First-principles data

an intermetallic Pd2PtCu(021) slab (No. 65) was studied in r2SCAN, where its work function φ equals 5.25 eV.